Simulation summary

BaBiSe₂F in P4/nmm, +1.5% uniaxial deformation along [110] | evGW0@r2SCAN | calculated band gap: 0.75 eV
RuFeCoGa in F4̄3m | PBEsol | net moment: 1.07 μB per atom
LuBiO4 in P21/c, +0.5% uniaxial strain along [001] | PBE0 | calculated band gap: 3.12 eV
Sc₃In₃SnSe₈ in R3̄m | MACE-MPA-0 (machine-learned potential) (remark: without LO-TO splitting) | top optical phonon: 241 cm⁻¹
Y₂Al₃Si₂ in C2/m, -3.6% equibiaxial strain in (100), other strain components zero | HISS | calculated band gap: 0.00 eV
ordered Ba₀.₅Ca₀.₅F in R3̄m | LDA | calculated band gap: 0.00 eV
Al₇As₄Sb₃ in R3, +2.4% strain along the [0001] axis, no transverse cell relaxation | PBEsol | hole mass (harmonic mean over directions): 0.198 m_e | energy relative to the unstrained cell: 5.359 meV/atom | uniaxial stress, positive in tension: 2.821 GPa
alpha-NbPd₃, biaxially strained by -1.5% in the (110) plane | PBEsol+DMFT | largest lasting moment of a d shell in the paramagnet: 0.163 μB | largest instantaneous moment of a d shell: 1.769 μB | mass enhancement of the quasiparticles: 1.148
Mn₂Pd₄SiGe in Amm2, (100)-layered antiferromagnetic order | MS-B86bl | net moment: 0.01 μB per atom
Na₂AuGaF₆ in C2/m, biaxially strained by +1% in the (100) plane | GLLB-SC (remark: doubtful) | hole mass (harmonic mean over directions): 7.869 m_e
Pt2NiAl3 in Ibam | PBEsol | reflectance at 589 nm: 65.30 % | refractive index at 589 nm: 2.639 | extinction coefficient at 589 nm: 4.144 | refractive index at 193 nm: 1.098 | extinction coefficient at 193 nm: 1.823
PbGeSO6 in P312 | MACE-MPA-0 (machine-learned potential) | volume: 12.3 Å³ per atom